DFT results

Formula & Symmetry & Theory & DMC correction to the cohesive energy [eV per atom] \\
\hline
beta-C2S & - & diffusion Monte Carlo on cohesion (with LDA's fixed nodes, against r²SCAN) & -0.09 \\
Ba3Al3N5 & P-1 & diffusion Monte Carlo on cohesion (with LDA's fixed nodes, against r²SCAN) & -0.07 \\